NiAs-type PtBi was studied in DFT-r2SCAN, where its total solar absorptance of a smooth, flat surface equals 29 %, its quasi-static Q$_{LSPR}$ (−ε$_{1}$/ε$_{2}$) at 1550 nm equals 1.30, its power reflection coefficient at 1550 nm equals 86 %, its variation of reflectance R with polarisation at 1550 nm equals 5 points and its ω$_{p}$,mid/ω$_{p}$,max (principal values) equals 1. Within DFT-r2SCAN, tetragonal intermetallic Ti$_{2}$Pd$_{2}$In (P4/mbm, No. 127) is found to have a total solar absorptance of a smooth, flat surface of 41 %, a quasi-static Q$_{LSPR}$ (−ε$_{1}$/ε$_{2}$) at 300 nm of 0.00, a power reflection coefficient at 300 nm of 50 %, a visible light transmission (VLT) at 10 nm film thickness of 21 %, a variation of reflectance R with polarisation at 300 nm of 7 points and an ω$_{p}$,mid/ω$_{p}$,max (principal values) of 0.52. Within DFT-r2SCAN, hexagonal intermetallic Lu$_{3}$Pd$_{2}$CuAl$_{3}$ (P$\bar{6}$2m, No. 189) is found to have a total solar absorptance of a smooth, flat surface of 38 %, a quasi-static Q$_{LSPR}$ (−ε$_{1}$/ε$_{2}$) at 532 nm of 0.18, a power reflection coefficient at 532 nm of 56 % and a visible light transmission (VLT) at 10 nm film thickness of 25 %. tetragonal calcium palladium phosphide CaPd$_{2}$P$_{2}$ (I4/mmm, No. 139) was studied in DFT-r2SCAN, where its total solar absorptance of a smooth, flat surface equals 51 %, its quasi-static Q$_{LSPR}$ (−ε$_{1}$/ε$_{2}$) at 800 nm equals 0.08, its power reflection coefficient at 800 nm equals 44 %, its visible light transmission (VLT) at 10 nm film thickness equals 36 %, its variation of reflectance R with polarisation at 800 nm equals 21 points and its ω$_{p}$,mid/ω$_{p}$,max (principal values) equals 0.73. YRe2SiC (Cmcm) was studied in DFT-r2SCAN, where its total solar absorptance of a smooth, flat surface equals 43 %, its quasi-static Q$_{LSPR}$ (−ε$_{1}$/ε$_{2}$) at 532 nm equals 0.20, its power reflection coefficient at 532 nm equals 55 %, its visible light transmission (VLT) at 10 nm film thickness equals 24 %, its variation of reflectance R with polarisation at 532 nm equals 11 points and its ω$_{p}$,mid/ω$_{p}$,max (principal values) equals 0.57. hexagonal intermetallic MgAg$_{6}$Sn (P$\bar{6}$m2, No. 187) was studied in DFT-r2SCAN, where its total solar absorptance of a smooth, flat surface equals 19 %, its quasi-static Q$_{LSPR}$ (−ε$_{1}$/ε$_{2}$) at 633 nm equals 1.41, its power reflection coefficient at 633 nm equals 78 %, its visible light transmission (VLT) at 10 nm film thickness equals 32 %, its variation of reflectance R with polarisation at 633 nm equals 4 points and its ω$_{p}$,mid/ω$_{p}$,max (principal values) equals 0.91. Within DFT-r2SCAN, tetragonal barium gold antimonide BaAu$_{2}$Sb$_{2}$ (I4/mmm, No. 139) is found to have a total solar absorptance of a smooth, flat surface of 39 %, a quasi-static Q$_{LSPR}$ (−ε$_{1}$/ε$_{2}$) at 633 nm of 0.39, a power reflection coefficient at 633 nm of 58 %, a visible light transmission (VLT) at 10 nm film thickness of 54 %, a variation of reflectance R with polarisation at 633 nm of 40 points and an ω$_{p}$,mid/ω$_{p}$,max (principal values) of 1. Within DFT-r2SCAN, cubic intermetallic LiPt$_{2}$Zn (Fm$\bar{3}$m, No. 225) is found to have a total solar absorptance of a smooth, flat surface of 32 %, a quasi-static Q$_{LSPR}$ (−ε$_{1}$/ε$_{2}$) at 633 nm of 0.54, a power reflection coefficient at 633 nm of 65 %, a visible light transmission (VLT) at 10 nm film thickness of 23 %, a variation of reflectance R with polarisation at 633 nm of 0 points and an average interband ε$_{2}$ from 800 to 2500 nm of 23.2. Within DFT-r2SCAN, YCdSb (P4/nmm) is found to have a total solar absorptance of a smooth, flat surface of 47 %, a quasi-static Q$_{LSPR}$ (−ε$_{1}$/ε$_{2}$) at 555 nm of 0.00, a power reflection coefficient at 555 nm of 46 %, a visible light transmission (VLT) at 10 nm film thickness of 27 % and a variation of reflectance R with polarisation at 555 nm of 6 points. orthorhombic niobium beryllium boride Nb$_{2}$BeB$_{2}$ (Cmcm, No. 63) was studied in DFT-r2SCAN, where its total solar absorptance of a smooth, flat surface equals 44 %, its quasi-static Q$_{LSPR}$ (−ε$_{1}$/ε$_{2}$) at 450 nm equals 0.00, its power reflection coefficient at 450 nm equals 48 % and its variation of reflectance R with polarisation at 450 nm equals 2 points. Within DFT-r2SCAN, CaGa3 (Pm-3m) is found to have a total solar absorptance of a smooth, flat surface of 17 %, a quasi-static Q$_{LSPR}$ (−ε$_{1}$/ε$_{2}$) at 633 nm of 1.54, a power reflection coefficient at 633 nm of 84 % and a visible light transmission (VLT) at 10 nm film thickness of 17 %. Within DFT-r2SCAN, orthorhombic intermetallic CaNiAu$_{2}$ (Cmcm, No. 63) is found to have a total solar absorptance of a smooth, flat surface of 42 %, a quasi-static Q$_{LSPR}$ (−ε$_{1}$/ε$_{2}$) at 633 nm of 0.17, a power reflection coefficient at 633 nm of 56 %, a visible light transmission (VLT) at 10 nm film thickness of 27 %, a variation of reflectance R with polarisation at 633 nm of 12 points and an ω$_{p}$,mid/ω$_{p}$,max (principal values) of 0.86. B2 PdIn was studied in DFT-r2SCAN, where its total solar absorptance of a smooth, flat surface equals 30 %, its quasi-static Q$_{LSPR}$ (−ε$_{1}$/ε$_{2}$) at 800 nm equals 3.67, its power reflection coefficient at 800 nm equals 88 % and its visible light transmission (VLT) at 10 nm film thickness equals 45 %. orthorhombic intermetallic Ca$_{2}$In (Pnma, No. 62) was studied in DFT-r2SCAN, where its total solar absorptance of a smooth, flat surface equals 42 %, its quasi-static Q$_{LSPR}$ (−ε$_{1}$/ε$_{2}$) at 555 nm equals 0.37, its power reflection coefficient at 555 nm equals 57 %, its visible light transmission (VLT) at 10 nm film thickness equals 32 % and its variation of reflectance R with polarisation at 555 nm equals 17 points. 1T-NbTe$_{2}$ was studied in r2SCAN+rVV10, where its total solar absorptance of a smooth, flat surface equals 56 %, its quasi-static Q$_{LSPR}$ (−ε$_{1}$/ε$_{2}$) at 633 nm equals 0.00 and its power reflection coefficient at 633 nm equals 40 %. Within DFT-r2SCAN, tetragonal barium palladium silicide BaPd$_{2}$Si$_{2}$ (I4/mmm, No. 139) is found to have a total solar absorptance of a smooth, flat surface of 40 %, a quasi-static Q$_{LSPR}$ (−ε$_{1}$/ε$_{2}$) at 800 nm of 0.20, a power reflection coefficient at 800 nm of 59 %, a visible light transmission (VLT) at 10 nm film thickness of 43 %, a variation of reflectance R with polarisation at 800 nm of 2 points and an ω$_{p}$,mid/ω$_{p}$,max (principal values) of 1. Within r2SCAN+rVV10, rhombohedral niobium molybdenum tin silicide Nb$_{3}$Mo$_{3}$SnSi (R3, No. 146) is found to have a total solar absorptance of a smooth, flat surface of 38 %, a quasi-static Q$_{LSPR}$ (−ε$_{1}$/ε$_{2}$) at 1550 nm of 0.00, a power reflection coefficient at 1550 nm of 67 % and a variation of reflectance R with polarisation at 1550 nm of 2 points. Within DFT-r2SCAN, B2 RhSi is found to have a total solar absorptance of a smooth, flat surface of 38 %, a quasi-static Q$_{LSPR}$ (−ε$_{1}$/ε$_{2}$) at 800 nm of 0.81, a power reflection coefficient at 800 nm of 68 %, a visible light transmission (VLT) at 10 nm film thickness of 41 % and a variation of reflectance R with polarisation at 800 nm of 0 points. trigonal beryllium aluminum carbide Be$_{2}$Al$_{7}$C (P$\bar{3}$m1, No. 164) was studied in DFT-r2SCAN, where its total solar absorptance of a smooth, flat surface equals 15 %, its quasi-static Q$_{LSPR}$ (−ε$_{1}$/ε$_{2}$) at 633 nm equals 0.69, its power reflection coefficient at 633 nm equals 74 %, its visible light transmission (VLT) at 10 nm film thickness equals 9 % and its variation of reflectance R with polarisation at 633 nm equals 2 points. Within DFT-r2SCAN, B2 YCd (Pm-3m) is found to have a total solar absorptance of a smooth, flat surface of 48 %, a quasi-static Q$_{LSPR}$ (−ε$_{1}$/ε$_{2}$) at 555 nm of 0.00, a power reflection coefficient at 555 nm of 48 %, a visible light transmission (VLT) at 10 nm film thickness of 29 %, a variation of reflectance R with polarisation at 555 nm of 0 points and an ω$_{p}$,mid/ω$_{p}$,max (principal values) of 1. orthorhombic magnesium platinum germanide MgPtGe (Pnma, No. 62) was studied in DFT-r2SCAN, where its total solar absorptance of a smooth, flat surface equals 30 %, its quasi-static Q$_{LSPR}$ (−ε$_{1}$/ε$_{2}$) at 633 nm equals 1.07, its power reflection coefficient at 633 nm equals 72 %, its visible light transmission (VLT) at 10 nm film thickness equals 38 % and its variation of reflectance R with polarisation at 633 nm equals 16 points. CoSbTe (Pmn21) was studied in DFT-r2SCAN, where its total solar absorptance of a smooth, flat surface equals 49 %, its quasi-static Q$_{LSPR}$ (−ε$_{1}$/ε$_{2}$) at 633 nm equals 0.00, its power reflection coefficient at 633 nm equals 52 %, its visible light transmission (VLT) at 10 nm film thickness equals 16 %, its variation of reflectance R with polarisation at 633 nm equals 2 points and its average interband ε$_{2}$ from 800 to 2500 nm equals 8.2. Ni2AlSi3 (C2221) was studied in DFT-r2SCAN, where its total solar absorptance of a smooth, flat surface equals 48 %, its quasi-static Q$_{LSPR}$ (−ε$_{1}$/ε$_{2}$) at 532 nm equals 0.00, its power reflection coefficient at 532 nm equals 48 %, its visible light transmission (VLT) at 10 nm film thickness equals 24 % and its variation of reflectance R with polarisation at 532 nm equals 1 points. Within DFT-r2SCAN, cubic intermetallic MgZrCu$_{2}$ (Fm$\bar{3}$m, No. 225) is found to have a total solar absorptance of a smooth, flat surface of 44 %, a quasi-static Q$_{LSPR}$ (−ε$_{1}$/ε$_{2}$) at 633 nm of 0.04, a power reflection coefficient at 633 nm of 46 % and a visible light transmittance of a 10 nm thick film of 33 %.